Compound	Symmetry	Method	Computed lowest direct bandgap [eV]	Computed energy gap including spin-orbit interaction [eV]	Computed direct band gap with SOC [eV]
GaSbI	C2/m, #12	HSE06	1.22	1.12	1.16